monoclinic HfO2, defect pair of N substituting for O and Y substituting for Hf, charge +3, spin 1/2, on the O site with 3 Hf at a mean 2.08 Å, about C1 symmetry, nucleus: Hf with 7 O at 2.03 to 2.31 Å, 3.08 Å from the atom with the most spin | DD-PBE0 on HSE06 geometries (remark: the isotropic part lacks core polarization) | isotropic hyperfine coupling constant of ¹⁷⁷Hf: 21.6 MHz | axial part (A∥ − A_iso)/2 of the ¹⁷⁷Hf hyperfine tensor: 2.00 MHz